Simulation summary

Formula	Functional	Polycrystalline shear modulus in the Voigt-Reuss-Hill approximation [GPa]	E_Hill [GPa]	Second-order elastic constant C11 [GPa]	Second-order elastic constant C12 [GPa]	Second-order elastic constant C44 [GPa]
pyrite-type RuSe2	DFT (PBEsol)	102.8	254.3	347.1	68.29	83.67